Calculated properties

HSE06 with spin-orbit coupling run on AgZnGaTe3 in Cm finished: HSE06 direct–fundamental gap difference including SOC = 0.00 eV, SOC-induced band gap narrowing (HSE06) = 0.15 eV
HSE06 with spin-orbit coupling run on ZnBe4Te5 in I-4 finished: HSE06 direct–fundamental gap difference including SOC = 0.77 eV, SOC-induced band gap narrowing (HSE06) = 0.31 eV
HSE06 with spin-orbit coupling run on GaB4As5 in I-4m2 finished: HSE06 direct–fundamental gap difference including SOC = 0.00 eV, SOC-induced band gap narrowing (HSE06) = 0.08 eV
HSE06 with spin-orbit coupling run on GaAl4P5 in Cmc21 finished: HSE06 direct–fundamental gap difference including SOC = 0.36 eV, SOC-induced band gap narrowing (HSE06) = 0.02 eV